First-principles data

compound	space group	case	theory	remark	result
ZrAl2Ge	I4/mmm, no. 139	-	DFT (r2SCAN)	-	density ρ 5.228 g/cc; avg. NN distance rNN 2.748 Å; a-axis lattice constant 3.887 Å; length of lattice vector c 9.159 Å; ⟨d⟩ from the Al site to its 12 NNs 2.918 Å
KRbLaYTe2S2	P2/m, no. 10	-	DFT (LDA)	doubtful	average electron effective mass 0.41 m_0
InCu	P6_3/mmc, no. 194	pressurized to 10 GPa	DFT (r2SCAN)	-	electronic DOS in a window of about ±0.2 eV centered on the Fermi energy 0.405 states/eV per atom; mean Fermi velocity ⟨vF⟩ 10.89 10⁵ m/s
ordered Sr0.5Ca0.5BiO3	R3, no. 146	-	DFT (r2SCAN)	-	average electron effective mass 1.83 m_0
Sr2HfSnO6	C2/m	-	DD-r2SCANH	-	calculated Eg (direct) 7.251 eV
MnNiAl2	Cmmm, no. 65	-	PBEsol+DMFT	-	calculated electronic band gap 0.00 eV
CaGa3Al	I4mm, no. 107	pressurized to 4 GPa	DFT-PBEsol	-	volume per atom 18.8 A^3/atom
ordered Mg0.5Cd0.25Zn0.25Se	R3m, no. 160	-	DFT (r2SCAN)	-	ΔEf -1.12 eV atom⁻¹
CaLuLiS3	C2/m, no. 12	-	GAM	-	average electron effective mass 0.43 m_0
CaLaIrIn	Amm2, no. 38	-	DFT (r2SCAN)	-	ΔEf -0.59 eV atom⁻¹
full-Heusler TiCo2Ga	-	+4.5% biaxial strain in (001), no Poisson relaxation	DFT (r2SCAN)	doubtful	avg. NN distance rNN 2.584 Å; d_min(Co–first shell) 2.584 Å; longest center-to-vertex distance in the Co coordination polyhedron 2.584 Å
VCrIr3Mn3	P-6m2, no. 187	-	SevenNet-l3i5 (machine-learned potential)	without LO-TO splitting	top zone-centre optical mode 319 1/cm
ordered In0.4Ga0.6P0.8Sb0.2	R3m, no. 160	under biaxial strain of -0.8% in the (0001) plane	hybrid DFT (HSE06)	-	calculated electronic band gap 0.37 eV
A15 V3Pd	Pm-3n	-	hybrid DFT (HSE06)	doubtful: the k-mesh, or the interpolation on it, may be too coarse; without LO-TO splitting	top zone-centre optical mode 271 1/cm
YBi3O4Se2	Amm2, no. 38	-	mBEEF	-	hole conductivity effective mass (directional harmonic mean) 0.535 m_0; E_mix (ref. Bi2O2Se and Y2O2Se, both I4/mmm) 2.420 meV/atom
AgY2Sc	P4/mmm, no. 123	-	PET-MAD-S 1.6 (machine-learned potential)	-	ΔEf -0.11 eV atom⁻¹
ordered TiPtS3Te0.5Se0.5	Cm, no. 8	-	rVV10	-	lowest optical-branch frequency at the BZ center (negative for an imaginary mode) 79.21 1/cm
MgTiIrIn	F-43m, no. 216	-	PET-OMAD-S (machine-learned potential)	-	volume per atom 16.4 A^3/atom
Cu2MgI4	I-42m, no. 121	-	hybrid DFT (HSE06)	-	volume per atom 33.8 A^3/atom
ordered In0.5Al0.25Ga0.25Te	Cm, no. 8	-	PET-OMat-S (machine-learned potential)	-	shear sound speed (polycrystalline) 1.369 km/s; θD from elastic constants 140.2 K
Cu2SiS2Se	Imm2	-	PET-MAD-S 1.6 (machine-learned potential)	-	bulk modulus 76 GPa
Ni2CuIn	P4/mmm	-	DFT (r2SCAN)	-	electronic DOS in a window of about ±0.2 eV centered on the Fermi energy 0.337 states/eV per atom; mean Fermi velocity ⟨vF⟩ 4.569 10⁵ m/s; shear modulus (VRH average) 69.80 GPa; VRH Young's modulus 183.1 GPa; stiffness matrix element C11 228.8 GPa; stiffness matrix element C12 115.1 GPa
ordered Mg0.75Cd0.25PtIn	P-43m, no. 215	-	HISS	-	electronic DOS in a window of about ±0.4 eV centered on the Fermi energy 0.361 states/eV per atom; E_mix (ref. MgPtIn and CdPtIn, both F-43m) -1.794 meV/atom
NbV2C	Cmcm, no. 63	-	vdW-DF3-opt1	-	electronic DOS in a window of about ±0.2 eV centered on the Fermi energy 0.520 states/eV per atom